tetragonal WBe₁₂ in No. 139 was studied in r²SCAN, where its shortest Be–Be distance equals 2.10 Å and its nearest-neighbour W–Be distance equals 2.52 Å.
trigonal TlAlGeO₄ in No. 159 was studied in r²SCAN, where its nearest-neighbour Al–O distance equals 1.74 Å, its nearest-neighbour Ge–O distance equals 1.74 Å and its nearest-neighbour Tl–O distance equals 2.99 Å.